| Crystal | Space group | Functional | Remark | Directional harmonic mean hole mass ⟨1/mh*⟩⁻¹ [m₀] |
|---|---|---|---|---|
| Lu2GeMoO8 | I-4 | HSE06 | doubtful | 3.803 |
| CaPtH2 | R-3m | WC | - | 0.268 |
| YScGa2N4 | C2/m | r2SCAN | - | 0.543 |
| BaBiBO4 | C2/m | LDA | doubtful | 2.738 |
| KLaSn2O6 | C2/m | PBEsol | doubtful | 4.699 |
| Pb5SnS4Se2 | P-3m1 | r2SCAN+rVV10 | doubtful | 0.111 |
| Tl2TiBr6 | C2/m | GLLB-SC | - | 1.706 |
| Cs3RbAg2Bi2 | Pm | r2SCAN+rVV10 | - | 1.769 |